- InGaZnO4 in a low-density amorphous state at 4.75 g/cm³, O atom (neighbours Ga at 1.82 Å (which has 4 O), Zn at 1.95 Å (4 O), In at 2.02 Å (6 O), In at 2.61 Å (6 O); 3.82 Å from the defect) at an O vacancy (charge +2; the missing O was bonded to 1 In, 1 Ga and 1 Zn; nearest metals Zn at 2.3 Å, In at 3.3 Å, Ga at 3.3 Å and In at 3.6 Å), spectral broadening 1 eV, measured ZnO peak used as the energy calibration standard: r2SCAN with half a core hole (remark: such values missed their lab check; a learned potential made the glass) rising-edge energy at 0.25 Mb in the O K-edge absorption spectrum 532.13 eV, centroid energy of the O K-edge absorption spectrum between 528 and 548 eV 539.08 eV, photon energy of the 1st of 4 absorption maxima at the oxygen K edge 535.3 eV, E_peak (O K-edge XAS, 2nd of 4 peaks) 538.5 eV, O K-edge absorption peak energy (3rd of 4 peaks) 542.7 eV, O K-edge NEXAFS peak position (4th of 4) 547.3 eV
- indium zinc oxide (amorphous, 2 In per 1 Zn), O atom (neighbours In at 2.11 Å (which has 5 O), In at 2.16 Å (5 O), In at 2.19 Å (6 O), In at 2.31 Å (6 O); 2.42 Å from the defect) at an O vacancy (charge 0; the missing O was bonded to 4 In; nearest metals In at 2.0 Å, In at 2.0 Å, In at 2.5 Å, In at 2.6 Å and In at 3.3 Å), spectral broadening 1 eV, measured ZnO peak used as the energy calibration standard: r2SCAN with half a core hole (remark: such values missed their lab check; a learned potential made the glass; it may ionize in a larger cell; includes a lasting rearrangement of the glass) rising-edge energy at 0.25 Mb in the O K-edge absorption spectrum 531.09 eV, centroid energy of the O K-edge absorption spectrum between 528 and 548 eV 538.11 eV, photon energy of the 1st of 3 absorption maxima at the oxygen K edge 533.0 eV, E_peak (O K-edge XAS, 2nd of 3 peaks) 537.0 eV, O K-edge absorption peak energy (3rd of 3 peaks) 539.6 eV
- amorphous In-Ga-Zn oxide (In:Ga:Zn = 3:2:1), O atom (of a hydroxyl; neighbours Zn at 2.05 Å (which has 5 O), In at 2.16 Å (6 O), In at 2.63 Å (6 O); H at 0.975 Å; 0.97 Å from the defect) at interstitial H (charge +1; as a hydroxyl; nearest metals Zn at 2.4 Å, Ga at 2.5 Å, In at 2.6 Å, In at 2.9 Å and Ga at 3.0 Å), 1 eV broadening, energy scale calibrated to ZnO's measured peak: r2SCAN with a full core hole (remark: such values missed their lab check; a learned potential made the glass) rising-edge energy at 0.25 Mb in the O K-edge absorption spectrum 533.25 eV, centroid energy of the O K-edge absorption spectrum between 528 and 548 eV 539.24 eV, photon energy of the 1st of 2 absorption maxima at the oxygen K edge 535.6 eV, E_peak (O K-edge XAS, 2nd of 2 peaks) 538.9 eV
- gallium zinc oxide (amorphous, 1 Ga per 1 Zn), O atom (neighbours Ga at 1.84 Å (which has 4 O), Ga at 1.86 Å (4 O), Zn at 1.98 Å (4 O)), quenched, defect-free, sample ID 7, 1 eV broadening applied, energy calibrant: measured ZnO peak: r2SCAN with half a core hole (remark: such values missed their lab check; a learned potential made the glass) rising-edge energy at 0.25 Mb in the O K-edge absorption spectrum 532.98 eV, centroid energy of the O K-edge absorption spectrum between 528 and 548 eV 539.20 eV, photon energy of the 1st of 2 absorption maxima at the oxygen K edge 534.6 eV, E_peak (O K-edge XAS, 2nd of 2 peaks) 537.8 eV
- amorphous In-Ga-Zn oxide (In:Ga:Zn = 2:3:1), O atom (neighbours Ga at 1.83 Å (which has 4 O), In at 2.12 Å (4 O), In at 2.13 Å (4 O); 2.69 Å from the defect) at an O vacancy (charge 0; the missing O was bonded to 3 In; nearest metals In at 1.4 Å, In at 2.1 Å, In at 2.2 Å, Ga at 3.1 Å and Zn at 3.3 Å), 1 eV broadening, energy scale calibrated to ZnO's measured peak: r2SCAN with a full core hole (remark: such values missed their lab check; a learned potential made the glass) rising-edge energy at 0.25 Mb in the O K-edge absorption spectrum 531.23 eV, centroid energy of the O K-edge absorption spectrum between 528 and 548 eV 538.35 eV, photon energy of the 1st of 4 absorption maxima at the oxygen K edge 531.9 eV, E_peak (O K-edge XAS, 2nd of 4 peaks) 534.7 eV, O K-edge absorption peak energy (3rd of 4 peaks) 536.4 eV, O K-edge NEXAFS peak position (4th of 4) 543.8 eV
- amorphous phase of In-Ga-Zn-O with 2:1:3 cation stoichiometry, O atom (neighbours Zn at 2.01 Å (which has 4 O), Zn at 2.04 Å (5 O), In at 2.12 Å (5 O), In at 2.15 Å (5 O); 2.12 Å from the defect) at an O vacancy (charge +2; the missing O was bonded to 1 In, 1 Ga and 2 Zn; nearest metals Zn at 1.8 Å, In at 2.1 Å, Zn at 2.5 Å, Ga at 2.7 Å and Zn at 3.1 Å), spectral broadening 1 eV, measured ZnO peak used as the energy calibration standard: LAK with a full core hole on r2SCAN geometries (remark: such values missed their lab check; a learned potential made the glass; includes a lasting rearrangement of the glass) rising-edge energy at 0.25 Mb in the O K-edge absorption spectrum 531.17 eV, centroid energy of the O K-edge absorption spectrum between 528 and 548 eV 538.71 eV, photon energy of the 1st of 5 absorption maxima at the oxygen K edge 532.3 eV, E_peak (O K-edge XAS, 2nd of 5 peaks) 534.1 eV, O K-edge absorption peak energy (3rd of 5 peaks) 538.3 eV, O K-edge NEXAFS peak position (4th of 5) 543.5 eV